DFT results

Within DFT-r2SCAN, MgScTa2N4 (P-3m1) is found to have an energy of formation of -1.6 eV/atom. Ca2Hf3S8 (Pbam) was studied in DFT-r2SCAN, where its energy of formation equals -2.0 eV/atom. Ni15VSi8O32 (Cm) was studied in r2SCAN+U, where its energy of formation equals -2.0 eV/atom. Within DFT-PBEsol, CsPt4 (P63/mmc) is found to have an energy of formation of 0.1 eV/atom. Within DFT-r2SCAN, fcc Fe23B6 is found to have an energy of formation of -0.1 eV/atom. Within DFT-r2SCAN, Ti19N20 (P-1) is found to have an energy of formation of -1.9 eV/atom. Within DFT-r2SCAN, Mn2CoGa (Imm2) is found to have an energy of formation of -0.2 eV/atom. Within r2SCAN+rVV10, Li3Al5Te8 (P1) is found to have an energy of formation of -0.6 eV/atom. MgNb12PbSi4C6 (P-6) was studied in DFT-r2SCAN, where its energy of formation equals -0.5 eV/atom. Ti4NbN5 (C2/m) was studied in DFT-r2SCAN, where its energy of formation equals -1.8 eV/atom. Within r2SCAN+rVV10, YZrGe2 (P21/m) is found to have an energy of formation of -0.9 eV/atom. L10 TiIr was studied in DFT-PBEsol, where its energy of formation equals -0.8 eV/atom. Y2W5O2 (I4/mmm) was studied in r2SCAN+rVV10, where its energy of formation equals -1.2 eV/atom. Mo3GaSi5 (I4mm) was studied in DFT-r2SCAN, where its energy of formation equals -0.4 eV/atom. Within DFT-r2SCAN, HoPt8 (I4/mmm) is found to have an energy of formation of -0.5 eV/atom. Within r2SCAN+rVV10, MoTeF10 (P21) is found to have an energy of formation of -2.5 eV/atom.